Simulation summary

a shorted capacitor of wurtzite Al0.75Sc0.25N (0001) between Ni(111) electrodes, 8 cation planes thick, ordered alloy with zigzag chains of the rarer cation, fcc Ni strained to fit the film, abrupt single-domain model by RPBE on r2SCAN+rVV10 geometries (remark: the same calculation in r2SCAN+rVV10 missed its lab check; includes any change in the interface's bonding) → change in the electron barrier on polarization switching (pointing away from the electrode minus toward it) -0.29 eV
shorted BaTiO3-based FeCAP (P4mm phase, (001) orientation) with Ir(001) electrodes, 17 cation planes thick, ending in BaO, fcc Ir strained to fit the film, abrupt single-domain model by r2SCAN+rVV10 (remark: this method missed its lab check; carriers spilled into the film in r2SCAN+rVV10, so barriers and fields reflect a pinned band edge, not the interface; includes any change in the interface's bonding) → change in the electron barrier on polarization switching (pointing away from the electrode minus toward it) -1.09 eV, change in the electron barrier on polarization switching (pointing away from the electrode minus toward it, scaled to a thick film) -0.86 eV, effective screening length -0.110 Å
wurtzite-type AlN(0001) capacitor with Hf-terminated HfN(111) electrodes at zero bias, monodomain ferroelectric 8 cation layers thick, rocksalt-structured HfN strained to be commensurate with it, sharp interfaces by LDA on r2SCAN+rVV10 geometries (remark: the same calculation in r2SCAN+rVV10 missed its lab check; includes any change in the interface's bonding) → change in the electron barrier on polarization switching (pointing away from the electrode minus toward it) -1.54 eV
orthorhombic (Pca2_1) Hf0.5Zr0.5O2(001) ferroelectric capacitor with Mo(110) electrodes at zero bias, 8 cation planes thick, ordered alloy, bcc Mo strained to fit the film, abrupt single-domain model, polarization counted from cubic fluorite, with 1/6 O removed for each outermost cation at its top interface, at the bottom electrode by r2SCAN+rVV10 (remark: this method missed its lab check; includes any change in the interface's bonding) → change in the electron barrier on polarization switching (pointing away from the electrode minus toward it) 0.23 eV, change in the electron barrier on polarization switching (pointing away from the electrode minus toward it, scaled to a thick film) 0.23 eV, effective screening length 0.019 Å
shorted BaTiO3-based FeCAP (P4mm phase, (001) orientation) with Pt(001) electrodes, 13 cation planes thick, ending in TiO2, fcc Pt strained to fit the film, abrupt single-domain model by spin-polarized r2SCAN+rVV10 on geometries relaxed without spin (remark: the same calculation in r2SCAN+rVV10 missed its lab check; carriers spilled into the film in r2SCAN+rVV10, so barriers and fields reflect a pinned band edge, not the interface; includes any change in the interface's bonding) → change in the electron barrier on polarization switching (pointing away from the electrode minus toward it) 0.53 eV
slab of hexagonal wurtzite Al0.75Sc0.25N(0001) in contact on both sides with the B-terminated surface of short-circuited ZrB2(0001) electrodes, monodomain layer 8 cation planes thick, lower-fraction cation ordered into zigzag chains, abrupt junctions, ZrB2 (AlB2 prototype) strained to be commensurate with the layer by LDA on r2SCAN+rVV10 geometries (remark: the same calculation in r2SCAN+rVV10 missed its lab check; includes any change in the interface's bonding) → change in the electron barrier on polarization switching (pointing away from the electrode minus toward it) -1.08 eV
parallel-plate capacitor of wurtzite-type AlN(0001) with both Pd(111) plates grounded, t_FE = 8 cation layers, Pd (FCC) strained to match the FE, single domain, abrupt metal/FE interfaces by PBEsol with a finer k-mesh on r2SCAN+rVV10 geometries (remark: the same calculation in r2SCAN+rVV10 missed its lab check; includes any change in the interface's bonding) → change in the electron barrier on polarization switching (pointing away from the electrode minus toward it) 0.35 eV
shorted BaTiO3-based FeCAP (P4mm phase, (001) orientation) with Al(001) electrodes, 17 cation planes thick, ending in TiO2, fcc Al strained to fit the film, abrupt single-domain model by RPBE on r2SCAN+rVV10 geometries (remark: the same calculation in r2SCAN+rVV10 missed its lab check; carriers spilled into the film in r2SCAN+rVV10, so barriers and fields reflect a pinned band edge, not the interface; includes any change in the interface's bonding) → change in the electron barrier on polarization switching (pointing away from the electrode minus toward it) -0.01 eV
short-circuited RuAl/KNbO3/RuAl (001) heterostructure with Ru-terminated RuAl and with KNbO3 in the tetragonal P4mm phase, 17 cation planes with NbO2 outermost, RuAl (structure type CsCl) strained to the film's in-plane cell, sharp-interface monodomain model by PBEsol on r2SCAN+rVV10 geometries (remark: the same calculation in r2SCAN+rVV10 missed its lab check; the electrode is strained by up to 5.8%; sensitive to the k-mesh; carriers spilled into the film in r2SCAN+rVV10, so barriers and fields reflect a pinned band edge, not the interface; includes any change in the interface's bonding) → change in the electron barrier on polarization switching (pointing away from the electrode minus toward it) 0.75 eV
wurtzite-type Al0.67Sc0.33N(0001) capacitor with N-terminated TiN(111) electrodes at zero bias, t_FE = 8 cation layers, ordered alloy (minority-cation zigzag chains), B1-TiN strained to match the FE, single domain, abrupt electrode/FE interfaces by PBEsol with a finer k-mesh on r2SCAN+rVV10 geometries (remark: the same calculation in r2SCAN+rVV10 missed its lab check; the electrode is strained by up to 5.6%; includes any change in the interface's bonding) → change in the electron barrier on polarization switching (pointing away from the electrode minus toward it) -0.02 eV
wurtzite-type Al0.67Sc0.33N(0001) capacitor with C-terminated TiC(111) electrodes at zero bias, 8 cation layers thick, ordered alloy with zigzag minority-cation chains, rock-salt TiC strained to match the film, single domain by PBEsol with a finer k-mesh on r2SCAN+rVV10 geometries (remark: the same calculation in r2SCAN+rVV10 missed its lab check; the electrode is strained by up to 7.1%; an electrode reconstructed; an interface reacted; a band edge is near the Fermi level in r2SCAN+rVV10, so carriers may spill into the film; includes any change in the interface's bonding) → change in the electron barrier on polarization switching (pointing away from the electrode minus toward it) 1.32 eV
parallel-plate capacitor of wurtzite-type Al0.67Sc0.33N(0001) with both Al(001) plates grounded, 8 cation layers thick, ordered alloy with minority cations in zigzag chains, fcc Al strained to match the film, abrupt interfaces, single domain by PBEsol with a finer k-mesh on r2SCAN+rVV10 geometries (remark: the same calculation in r2SCAN+rVV10 missed its lab check; an electrode reconstructed; includes any change in the interface's bonding) → change in the electron barrier on polarization switching (pointing away from the electrode minus toward it) -0.52 eV
wurtzite-type Zn0.67Mg0.33O(0001) capacitor with N-terminated TiN(111) electrodes at zero bias, t_FE = 8 cation layers, ordered alloy (minority-cation zigzag chains), B1-TiN strained to match the FE, single domain, abrupt electrode/FE interfaces by r2SCAN+rVV10 (remark: this method missed its lab check; the electrode is strained by up to 6.1%; an electrode reconstructed; a band edge is near the Fermi level in r2SCAN+rVV10, so carriers may spill into the film; includes any change in the interface's bonding) → change in the electron barrier on polarization switching (pointing away from the electrode minus toward it) -0.84 eV, change in the electron barrier on polarization switching (pointing away from the electrode minus toward it, scaled to a thick film) -0.80 eV, effective screening length -0.043 Å
MFM capacitor of tetragonal (P4mm) BaTiO3 (001) with its TiC(001) top and bottom electrodes shorted, 16 cation planes thick, ending in TiO2 below and BaO above, rock-salt TiC strained to fit the film, abrupt single-domain model, at the bottom electrode by RPBE on r2SCAN+rVV10 geometries (remark: the same calculation in r2SCAN+rVV10 missed its lab check; the electrode is strained by up to 8.2%; a band edge may be pinned at the Fermi level; sensitive to the k-mesh; carriers spilled into the film in r2SCAN+rVV10, so barriers and fields reflect a pinned band edge, not the interface; includes any change in the interface's bonding) → change in the electron barrier on polarization switching (pointing away from the electrode minus toward it) 0.81 eV
shorted metal/AlN/metal structure ((0001)-oriented wurtzite film, Zr(0001) electrodes), 8 cation planes thick, hcp Zr strained to fit the film, single domain by PBEsol on r2SCAN+rVV10 geometries (remark: the same calculation in r2SCAN+rVV10 missed its lab check; an electrode reconstructed; an interface reacted; includes any change in the interface's bonding) → change in the electron barrier on polarization switching (pointing away from the electrode minus toward it) -0.45 eV
a shorted capacitor of tetragonal (P4mm) PbTiO3 (001) between RuO2-ended SrRuO3(001) electrodes, 13 cation planes thick, ending in PbO, cubic perovskite SrRuO3 strained to fit the film, abrupt single-domain model by RPBE on r2SCAN+rVV10 geometries (remark: the same calculation in r2SCAN+rVV10 missed its lab check; a band edge is near the Fermi level in r2SCAN+rVV10, so carriers may spill into the film; includes any change in the interface's bonding) → change in the electron barrier on polarization switching (pointing away from the electrode minus toward it) 0.99 eV
orthorhombic (Pca2_1) Hf0.5Zr0.5O2(001) ferroelectric capacitor with W(110) electrodes at zero bias, 8 cation planes thick, ordered alloy, bcc W strained to fit the film, abrupt single-domain model, polarization counted from cubic fluorite, with 1/6 O removed for each outermost cation at its top interface, at the bottom electrode by r2SCAN+rVV10 (remark: this method missed its lab check; includes any change in the interface's bonding) → change in the electron barrier on polarization switching (pointing away from the electrode minus toward it) -0.29 eV, change in the electron barrier on polarization switching (pointing away from the electrode minus toward it, scaled to a thick film) -0.27 eV, effective screening length -0.022 Å
a shorted capacitor of polar (Pca21) Hf0.5Zr0.5O2 (001) between RuAl(110) electrodes, 8 cation planes thick, ordered alloy, CsCl-type RuAl strained to fit the film, abrupt single-domain model, polarization counted from cubic fluorite by PBEsol with a finer k-mesh on r2SCAN+rVV10 geometries (remark: the same calculation in r2SCAN+rVV10 missed its lab check; includes any change in the interface's bonding) → change in the electron barrier on polarization switching (pointing away from the electrode minus toward it) 0.12 eV
shorted PbTiO3-based FeCAP (P4mm phase, (001) orientation) with Pt(001) electrodes, 17 cation planes thick, ending in PbO, fcc Pt strained to fit the film, abrupt single-domain model by PBEsol on r2SCAN+rVV10 geometries (remark: the same calculation in r2SCAN+rVV10 missed its lab check; includes any change in the interface's bonding) → change in the electron barrier on polarization switching (pointing away from the electrode minus toward it) 0.37 eV
short-circuited RuAl/BaTiO3/RuAl (001) heterostructure with Ru-terminated RuAl and with BaTiO3 in the tetragonal P4mm phase, 16 cation planes thick, ending in TiO2 below and BaO above, CsCl-type RuAl strained to fit the film, abrupt single-domain model, at the bottom electrode by RPBE on r2SCAN+rVV10 geometries (remark: the same calculation in r2SCAN+rVV10 missed its lab check; the electrode is strained by up to 5.9%; carriers spilled into the film in r2SCAN+rVV10, so barriers and fields reflect a pinned band edge, not the interface; includes any change in the interface's bonding) → change in the electron barrier on polarization switching (pointing away from the electrode minus toward it) 0.56 eV
a shorted capacitor of polar (Pca21) Hf0.5Zr0.5O2 (001) between LaO-ended LaNiO3(001) electrodes, 8 cation planes thick, ordered alloy, cubic perovskite LaNiO3 strained to fit the film, abrupt single-domain model, polarization counted from cubic fluorite by spin-polarized r2SCAN+rVV10 on geometries relaxed without spin (remark: the same calculation in r2SCAN+rVV10 missed its lab check; the electrode is strained by up to 6.2%; an electrode reconstructed; includes any change in the interface's bonding) → change in the electron barrier on polarization switching (pointing away from the electrode minus toward it) 0.31 eV
short-circuited SrRuO3/BaTiO3/SrRuO3 (001) capacitor with a tetragonal P4mm film and RuO2-terminated electrodes, t_FE = 13 cation layers, BaO-terminated, cubic perovskite SrRuO3 strained to the FE lattice, sharp interfaces, single domain by TASK on r2SCAN+rVV10 geometries (remark: the same calculation in r2SCAN+rVV10 missed its lab check; sensitive to spin; includes any change in the interface's bonding) → change in the electron barrier on polarization switching (pointing away from the electrode minus toward it) 0.61 eV
MFM capacitor at V = 0 (film: Pca21 HfO2 (001), both electrodes: IrO2 (100) with O termination), 8 cation planes thick, rutile IrO2 strained to fit the film, abrupt single-domain model, polarization counted from cubic fluorite by PBEsol with a finer k-mesh on r2SCAN+rVV10 geometries (remark: the same calculation in r2SCAN+rVV10 missed its lab check; the electrode is strained by up to 5.1%; includes any change in the interface's bonding) → change in the electron barrier on polarization switching (pointing away from the electrode minus toward it) 1.78 eV
MFM capacitor at V = 0 (film: Pca21 ZrO2 (001), both electrodes: TaN (111) with Ta termination), monodomain film of 8 cation layers, rocksalt TaN electrodes strained to the film lattice, sharp interfaces, P relative to cubic fluorite by r2SCAN+rVV10 (remark: this method missed its lab check; an electrode reconstructed; includes any change in the interface's bonding) → change in the electron barrier on polarization switching (pointing away from the electrode minus toward it) -0.58 eV, change in the electron barrier on polarization switching (pointing away from the electrode minus toward it, scaled to a thick film) -0.49 eV, effective screening length -0.040 Å